interstitial H near the interface of SiO2 on relaxed Si0.5Ge0.5(001) (0.3 Å into the Si0.5Ge0.5 from interface 1, bonded to 2 Si at charge +1, bonded to 1 Si at charge -1, Fermi level at the VBM of Si0.5Ge0.5, against H2 molecules) was studied in DFT-HSE06 (remark: one site in one model; not checked against measurements), where its formation energy (charge +1) equals 0.68 eV, its formation energy (charge 0) equals 1.44 eV and its formation energy (charge -1) equals 1.80 eV. SiHCl₂* → SiHCl* + Cl* on the Si-terminated tetragonal MoSi₂(112) surface was studied in r²SCAN+rVV10//rev-vdW-DF2 (remark: the same calculation in rev-vdW-DF2 missed its lab check; no saddle, as the path falls straight to the products), where its energy of the proposed path's top above the adsorbed reactant equals 0.27 eV. Within r²SCAN+rVV10, wurtzite GaN co-doped with Zn (37.5% of cation sites) and Mo (12.5% of cation sites) (no applied stress, one quasirandom Ga₂₄Zn₁₈Mo₆N₄₈ supercell, single-domain homogeneous reversal by way of the h-BN-type structure) (remark: not checked against measurements; a structure wasn't relaxed in its final electronic state; a structure has almost no gap, so the k-mesh may be too coarse; the saddle didn't fully converge; an electronic state is unsure) is found to have a switching barrier of 216.4 meV per formula unit. Interstitial Sn in Ni2Si (Pnma) was studied in RPBE on r²SCAN geometries (remark: not checked against measurements; it pushes an atom of Si off its site), where its solution energy (against bulk Sn) equals 4.72 eV. An In atom (bonded to 6 O at 2.09 to 2.53 Å) in In-Ga-O in the amorphous phase (In:Ga at. ratio 2:1) (quenched, defect-free, sample ID 6) was studied in DFT-r2SCAN (remark: such values missed their lab check, which had only other elements; a learned potential made the glass), where its quadrupole coupling C_Q of ¹¹⁵In equals -210 MHz and its field-gradient asymmetry η equals 0.32. The band of the Si-O stretch of OH bonded to Mo and Si (2 modes per cell) at the reacting site after the step O-H* + MoO2Cl2 → O-MoO2Cl* + HCl on OH-terminated 4H-SiC(0001) (one OH per surface Si atom) (1.0 nm² surface cell) was studied in DFT-PBEsol (remark: not checked against measurements; an idealized termination; the product may have lower forms), where its infrared intensity (per cell, field normal to the surface) equals 16 km/mol. Within RPBE on r²SCAN+rVV10 geometries, (001)-oriented polar orthorhombic ZrO₂ (space group Pca2_1) between short-circuited (110)-oriented molybdenum electrodes (8 cation planes thick, bcc Mo strained to fit the film, abrupt single-domain model, polarization counted from cubic fluorite, with 1/2 F added for each outermost cation at its top interface) (remark: not checked against measurements) is found to have a difference between the polarities in the two interfaces' mean electron barrier (polarized up minus down) of 0.04 eV and an energy difference between the polarities (polarized up minus down) of -0.18 J/m². Within DFT-HSE06, Ti on Zn's site in zinc-blende ZnS (F-43m) (in its lowest form at each charge) (remark: not checked against measurements) is found to have a change in formation energy at a hydrostatic volume change of -1.5% (charge +1, Fermi level at the valence band top) of 59 meV, a change in formation energy at a hydrostatic volume change of +1.5% (charge +1, Fermi level at the valence band top) of -57 meV, a change in formation energy at -2% biaxial strain in the (001) plane in the most favourable orientation (charge +1, Fermi level at the valence band top) of 89 meV, a change in formation energy at +2% biaxial strain in the (001) plane in the most favourable orientation (charge +1, Fermi level at the valence band top) of 10 meV, a change in formation energy at -1% strain under uniaxial stress along [110] in the most favourable orientation (charge +1, Fermi level at the valence band top) of 51 meV and a change in formation energy at +1% strain under uniaxial stress along [110] in the most favourable orientation (charge +1, Fermi level at the valence band top) of 5 meV.